At the r2SCAN+rVV10 level, Ba6Se3SBr2 [C2/m, #12] shows a distance between the nearest barium and sulfur atoms of 3.20 Å, a distance between the nearest barium and selenium atoms of 3.20 Å and a distance between the nearest barium and bromine atoms of 3.35 Å.